Simulation summary

compound & symmetry & system & method & remark & Nb 3d XPS chemical shift vs. Nb on the Zr site (q = +1) [eV] & initial-state Nb 3d binding-energy shift with respect to the Nb_Zr defect with charge +1 [eV] & final-state contribution to the Nb 3d core-level shift relative to Nb on the Zr site in charge state +1 [eV] \\
\hline
monoclinic zirconia & No. 14 & carbon-niobium pair (C_O–Nb_Zr), charge +3, on the O site with 3 Zr at 2.05 to 2.16 Å, atom: Nb with 6 O at 1.96 to 2.29 Å and 1 C at 2.03 Å, part of the defect & r2SCAN ΔSCF & such values missed their lab check, which had only other elements & -0.57 & -0.53 & -0.04 \\